First-principles data

Crystal  Space group  Method  Bipolar splitting [eV]
sodium hexafluorocobaltate(III) (Na₃CoF₆)  P2₁/c  r²SCAN  0.00